Computed values

Helium trapped by the hafnium vacancy in HfN (Fm-3m) (nearest neighbors of He: 6 N) was studied in r2SCAN, where its vibrational energy ħω of He in the fixed host (lowest of three modes) equals 62 meV, its vibrational energy ħω of He in the fixed host (middle of three modes) equals 62 meV and its vibrational energy ħω of He in the fixed host (highest of three modes) equals 62 meV.

Diffusion of interstitial helium in CoSi2 (Fm-3m) (via kick-out of Co by He, at the rate-limiting saddle point for 3D diffusion, He coordinated by 8 Si and 6 Co, host Co off-lattice) was studied in r2SCAN, where its vibrational energy ħω of He in the fixed host (lowest of three modes) equals 78 meV, its vibrational energy ħω of He in the fixed host (middle of three modes) equals 88 meV and its vibrational energy ħω of He in the fixed host (highest of three modes) equals 90 meV.